Formula  System  Functional  Remark  Result
amorphous oxide with a metal composition of In:Ga:Zn = 2:1:3  O atom (of those within 4 Å) whose 1s level changes most at an O vacancy (charge 0)  LAK with a full core hole on r²SCAN geometries  such values missed their lab check; a learned potential made the glass; some sites may ionize in a larger cell; some sites include a lasting rearrangement of the glass  centroid of the O K-edge X-ray absorption spectrum from 528 to 548 eV, broadened by 1 eV, aligned to the experimental peak of ZnO and averaged over the 4 O sites coordinated by 2 In and 2 Zn 538.31 eV; centroid of the O K-edge X-ray absorption spectrum between 528 and 548 eV, broadened by 1 eV, aligned to the experimental peak of ZnO and averaged over the 5 sites where O is coordinated by 1 In, 1 Ga and 2 Zn 538.53 eV; O K-edge XAS onset shift vs. the same atom without the defect (mean of 27 sites) -0.36 eV; shift in the O K-edge onset energy relative to the same atom in the defect-free structure, lowest value among 27 sites -1.23 eV; defect-induced shift of the O K-edge XAS onset for the same atom (highest of 27 sites) 0.12 eV; spread (1 s.d.) of the X-ray absorption onset shift at the oxygen K edge among 27 sites 0.28 eV
amorphous In-Ga-Zn oxide (In:Ga:Zn = 1:4:1)  O atom (of those within 4 Å) whose 1s level changes most at an O vacancy (charge +2)  r²SCAN with a full core hole  such values missed their lab check; a learned potential made the glass; most sites include a lasting rearrangement of the glass  centroid of the O K-edge X-ray absorption spectrum from 528 to 548 eV, broadened by 1 eV, aligned to the experimental peak of ZnO and averaged over the 5 O sites coordinated by 1 In and 2 Ga 538.62 eV; centroid of the O K-edge X-ray absorption spectrum between 528 and 548 eV, broadened by 1 eV, aligned to the experimental peak of ZnO and averaged over the 3 sites where O is coordinated by 1 In, 1 Ga and 1 Zn 538.48 eV; O K-edge XAS onset shift vs. the same atom without the defect (mean of 34 sites) -0.17 eV; shift in the O K-edge onset energy relative to the same atom in the defect-free structure, lowest value among 34 sites -1.35 eV; defect-induced shift of the O K-edge XAS onset for the same atom (highest of 34 sites) 0.57 eV; spread (1 s.d.) of the X-ray absorption onset shift at the oxygen K edge among 34 sites 0.48 eV